H|Ge1Si1|Cl at +2.5% strain with 15×10¹² electrons per cm²; LDA (rigid bands); electric-field-induced band gap shift: -16 meV